Crystal  Symmetry  System  Functional  Result
4H-carborundum  -  complex formed by a carbon vacancy and fluorine incorporated on the carbon sublattice, 4H, q = -1, C1 defect symmetry  HSE06 at r2SCAN's lattice  bond length r(F–Si) in the defect centre 1.613 Å
diamond cubic elemental silicon  Fd-3m, no. 227  complex formed by a fluorine interstitial and a substitutional tin dopant, q = -1, C3v  DFT (r2SCAN)  F–Si bond length at the defect (64-site supercell, single k-point) 1.804 Å; total spin moment m_spin 0 μB
α-cristobalite SiO2(101) with 4.9 F per nm²  -  surface F atom (bonded to Si, and to Al of the adsorbate; 0.5 Å below the adsorbate-free surface's top heavy atom) beside intact adsorbed AlMe2Cl, coverage 0.61 per nm²  r2SCAN+rVV10  bonded F–Si distance 1.62 Å; r(F_surf–Al_ads) 2.12 Å